[LAK on r²SCAN geometries] a-InGaZnO4 cooled at a rate of 3 × 10¹² K/s, In atom (neighbours O at 2.06, 2.13, 2.14, 2.14 and 2.31 Å; nearest metal Zn at 2.96 Å; 2.16 Å from the defect) at an O vacancy (charge +1; the missing O was bonded to 3 In; nearest metals In at 2.1 Å, In at 2.2 Å, In at 2.3 Å, Zn at 2.9 Å and Ga at 3.4 Å) (remark: not checked against measurements; a learned potential made the glass; the isotropic part lacks core polarization; this form is never the stable one in HSE06): a_iso(¹¹⁵In) = 622 MHz, principal hyperfine parameter Aii of ¹¹⁵In (smallest in magnitude) = 585 MHz, ¹¹⁵In hyperfine coupling tensor principal component (intermediate in magnitude) = 588 MHz, ¹¹⁵In hyperfine interaction along the principal axis of strongest coupling = 692 MHz